Simulation summary

Within DFT (r2SCAN), RaPdO₃ (P6₃/mmc) is found to have an electron effective mass in the ab plane of 2.0 mₑ and an electron effective mass along c of 0.72 mₑ.

Ta₁₀SeS₃ (P4mm) was studied in r2SCAN+rVV10, where its free-carrier plasma energy without interband screening equals 3.35 eV, its minimum principal-axis bare plasma energy ħω_p,min equals 2.18 eV, its lowest bulk plasmon energy equals 22.25 eV, its LSPR quality factor −ε′/ε″ (λ = 633 nm) equals 0.01, its solar absorptance of an opaque sample equals 43 % and its visible light transmission (VLT) through a 10 nm film equals 25 %.

Ba₂SrMoO₆ (P2₁/c) was studied in DFT (r2SCAN), where its electron DOS effective mass equals 1.5 mₑ, its effective density of states for electrons at T = 300 K equals 4.4e+19 per cm³, its energy difference between the first and second conduction bands equals 0.00 eV, its hole effective mass mp* equals 5.7 mₑ, its hole DOS effective mass equals 7.6 mₑ and its effective density of states for holes at T = 300 K equals 5.3e+20 per cm³.

Within DFT (r2SCAN), NbRhPt₄ (C2/m) is found to have a reflectance at a wavelength of 450 nm of 63 %, a reflectance at a wavelength of 550 nm of 65 %, a reflectance at a wavelength of 633 nm of 62 % and a reflectance at a wavelength of 650 nm of 63 %.